Computed values

r2SCAN run on SrCu2TiS4 (I222, No. 23) finished: electron effective mass for density of states calculations = 2.0 m_0, effective DOS N_c (T = 300 K) = 7.1e+19 cm^-3, energy separation to the next conduction band = 0.07 eV, m_h* = 0.45 m_0, hole DOS mass m_dh = 0.50 m_0, effective valence band density of states (300 K) = 8.8e+18 cm^-3
r2SCAN+U+rVV10 run on Rb2InCrBr6 (Fm-3m, No. 225) finished: electron effective mass for density of states calculations = 9.2 m_0, effective DOS N_c (T = 300 K) = 7e+20 cm^-3, energy separation to the next conduction band of the same spin = 0.00 eV, m_h* = 0.17 m_0, hole DOS mass m_dh = 0.31 m_0, effective valence band density of states (300 K) = 4.2e+18 cm^-3
r2SCAN+rVV10 run on TlAg2RhCl8 (P2/m, No. 10) finished: electron effective mass for density of states calculations = 0.90 m_0, effective DOS N_c (T = 300 K) = 2.1e+19 cm^-3, energy separation to the next conduction band = 0.69 eV, m_h* = 1.4 m_0, hole DOS mass m_dh = 2.4 m_0, effective valence band density of states (300 K) = 9e+19 cm^-3
r2SCAN+U run on NiV3(PO4)4 (Pm, No. 6) finished: electron effective mass for density of states calculations = 3.2 m_0, effective DOS N_c (T = 300 K) = 1.4e+20 cm^-3, energy separation to the next conduction band of the same spin = 0.37 eV, energy distance to the bottom of the conduction band of opposite spin = 1.13 eV, m_h* = 5.6 m_0, hole DOS mass m_dh = 3.8 m_0
r2SCAN+rVV10 run on RbHTe (Amm2, No. 38) finished: electron effective mass for density of states calculations = 3.8 m_0, effective DOS N_c (T = 300 K) = 1.9e+20 cm^-3, energy separation to the next conduction band = 2.23 eV, m_h* = 1.3 m_0, hole DOS mass m_dh = 2.0 m_0, effective valence band density of states (300 K) = 6.9e+19 cm^-3
r2SCAN run on delafossite AuAlO2 (R-3m, No. 166) finished: electron effective mass for density of states calculations = 0.73 m_0, effective DOS N_c (T = 300 K) = 1.6e+19 cm^-3, energy separation to the next conduction band = 4.23 eV, m_h* = 0.55 m_0, hole DOS mass m_dh = 2.8 m_0, effective valence band density of states (300 K) = 1.2e+20 cm^-3
r2SCAN+U run on BaCeCl5 (C2/c, No. 15) finished: electron effective mass for density of states calculations = 18 m_0, effective DOS N_c (T = 300 K) = 2e+21 cm^-3, energy separation to the next conduction band of the same spin = 0.00 eV, energy distance to the bottom of the conduction band of opposite spin = 0.87 eV, hole DOS mass m_dh = 17 m_0, effective valence band density of states (300 K) = 1.7e+21 cm^-3
r2SCAN run on HgVTeO6 (C2/c, No. 15) finished: electron effective mass for density of states calculations = 5.1 m_0, effective DOS N_c (T = 300 K) = 2.9e+20 cm^-3, energy separation to the next conduction band of the same spin = 0.00 eV, m_h* = 14 m_0, hole DOS mass m_dh = 17 m_0, effective valence band density of states (300 K) = 1.8e+21 cm^-3